First-principles data

Within r2SCAN, a (11-20) slab of SrCrF6 in R-3m (3.6 Å film) is found to have a mean NN distance of 1.914 Å, an extent of the slab's atomic coordinates along the surface normal of 2.500 Å and a smallest interatomic separation of 1.817 Å. Within r2SCAN, the (10-10) surface of TiCoGe in P63mc (13.7 Å film) is found to have a mean NN distance of 2.395 Å, an extent of the slab's atomic coordinates along the surface normal of 12.68 Å and a smallest interatomic separation of 2.336 Å. Within r2SCAN, a (110) slab of HfZr2NbN4 in P4/mmm (9.0 Å film) is found to have a mean NN distance of 2.183 Å, an extent of the slab's atomic coordinates along the surface normal of 7.306 Å and a smallest interatomic separation of 2.089 Å. Within r2SCAN, a (11-20) slab of CdInSbS in R3m (4.4 Å film) is found to have a mean NN distance of 2.560 Å, an extent of the slab's atomic coordinates along the surface normal of 3.299 Å and a smallest interatomic separation of 2.487 Å. Within r²SCAN+rVV10, a sheet of orthorhombic GeS in Pnma (1 layer) is found to have a mean NN distance of 2.405 Å, a z_max − z_min of the atomic positions of 2.608 Å, a unit-cell edge length a of 3.538 Å and a unit-cell parameter b of 4.581 Å. The (100) surface of Au2PdSn in I-4m2 (6.1 Å film) was studied in r2SCAN, where its mean NN distance equals 2.821 Å, its extent of the slab's atomic coordinates along the surface normal equals 4.359 Å and its smallest interatomic separation equals 2.741 Å. A two-dimensional crystal of NbNi2Te2Se in P2_1/m (2 layers) was studied in r²SCAN+D3(BJ), where its mean NN distance equals 2.482 Å, its z_max − z_min of the atomic positions equals 10.56 Å and its average interlayer spacing equals 6.731 Å. A (100) thin film of ordered Mn2Ga0.5Al0.5 (about 8 Å thick ({110} on the underlying tetragonal axes), with Si for the outermost Al) was studied in PBEsol (remark: doubtful), where its mean NN distance equals 2.357 Å, its z_max − z_min of the atomic positions equals 6.352 Å and its substituent–host nearest-neighbor distance in the film equals 2.426 Å. Within r2SCAN, a (11-20) slab of Ba2Pt2Al in R-3m (6.5 Å film) is found to have a mean NN distance of 2.708 Å, an extent of the slab's atomic coordinates along the surface normal of 5.498 Å and a smallest interatomic separation of 2.484 Å. The (001) surface of V in Fd-3m (8.0 Å film) was studied in r2SCAN, where its mean NN distance equals 2.370 Å, its extent of the slab's atomic coordinates along the surface normal equals 6.754 Å and its smallest interatomic separation equals 1.969 Å. A (10-11) thin film of Fe3AlGe (about 8 Å thick (on the ordered crystal's own axes), with In for the outermost Al) was studied in PBEsol, where its mean NN distance equals 2.399 Å, its z_max − z_min of the atomic positions equals 8.252 Å and its substituent–host nearest-neighbor distance in the film equals 2.578 Å. A two-dimensional crystal of ZnTeMoO6 in P2_12_12 (2 layers) was studied in HSE06+D3, where its mean NN distance equals 1.832 Å, its z_max − z_min of the atomic positions equals 16.62 Å and its average interlayer spacing equals 9.034 Å.